Simulation summary

Sr4AmTi5O15 (C2/m) | r2SCAN+U | formation energy from the elements -3.43 eV/atom